Calculated properties

- ordered Mg0.25Cd0.75Se0.5S0.5 (space group Cmm2, orthorhombic): HISS (remark: doubtful: it includes the strain energy of another functional's geometry) energy of mixing from MgCd3S4 and MgCd3Se4 in the P-43m structure 6.673 meV/atom